Computed values

Calculations on YbVAs2O8 (space group C2/m) with r2SCAN+U yield an average atomic basin volume of ytterbium from Bader analysis of 13.1 Å³, an average atomic basin volume of vanadium from Bader analysis of 7.7 Å³, an average atomic basin volume of arsenic from Bader analysis of 7.7 Å³ and an average atomic basin volume of oxygen from Bader analysis of 14.5 Å³.